Simulation summary

Q: What does DFT-HSE06 give for a complex of a S substitutional on N and a vacant Ga site in gallium nitride (charge 0, spin 1, about C1 symmetry, nucleus: Ga with 4 N at 1.92 to 1.95 Å, 1.93 Å from the atom with the most spin)?
A: The ⁶⁹Ga quadrupole coupling constant is 12.1 MHz, the EFG asymmetry (V$_{xx}$ − V$_{yy}$)/V$_{zz}$ is 0.70, the atomic spin population (Voronoi partitioning) is -0.004 electrons, the atomic s spin population ρ$_s$ (PAW sphere) is -0.006 electrons, the atomic p spin population ρ$_p$ (PAW sphere) is -0.011 electrons and the N$_d$↑ − N$_d$↓ in the atom's PAW sphere is 0.009 electrons.